{"formula": "RbNaO", "sg": "P4/nmm", "case": "neutral Rb vacancy, 24-atom cell, from the pure elements", "xc": "mBEEF", "remark": "doubtful: it includes the strain energy of another functional's geometry", "E_f [eV]": 1.5}
{"formula": "BaGa2Ge2", "sg": "Cmcm", "case": "neutral Ga vacancy, 30-atom cell, from the pure elements", "xc": "r2SCAN+SOC", "remark": "doubtful: it includes the strain energy of another functional's geometry", "E_f [eV]": 1.7}
{"formula": "LaRh6Si3Sb", "sg": "P-6m2", "case": "neutral V_{Rh} (4-fold site), relative to the pure elements, supercell of 33 atoms", "xc": "DFT (PBEsol)", "E_f [eV]": 1.2}
{"formula": "ScHfN", "sg": "P3m1", "case": "neutral Hf-on-Sc antisite, 27-atom cell, from the pure elements", "xc": "r2SCAN-L", "remark": "doubtful: it includes the strain energy of another functional's geometry", "E_f [eV]": 0.0}